DFT results

A-type La₂O₃, pair made of a germanium atom occupying a lanthanum lattice site and a nitrogen atom occupying an oxygen lattice site (Ge_La–N_O), charge +1, spin 1/2, on the O site with 4 La at a mean 2.39 Å, about C1 symmetry, nucleus: La with 7 O at 2.40 to 2.75 Å, 4.98 Å from the atom with the most spin; DD-PBE0 on HSE06 geometries (remark: this charge is never the stable one; the isotropic part lacks core polarization); isotropic ¹³⁹La hyperfine coupling a: 23.8 MHz; axial ¹³⁹La hyperfine coupling b (A∥ = a + 2b): 6.18 MHz